Crystal; Space group; Theory; Volume [Å³/atom]
aluminum monophosphide (AlP); P6_3/mmc; PBE; 19.9